DFT results

We ran DFT-r2SCAN on P-for-Ti substitution at the (113) twin interface in TiSi₂ with the C54 structure (substituting for Ti 1.0 Å from the boundary plane, one solute atom per 0.72 nm², with a the shortest axis and c the longest) (remark: not checked against measurements; the solute relaxes over 1 Å off that site) and found that its segregation energy from a substitutional site in bulk TiSi2 (negative if bound) is -1.40 eV.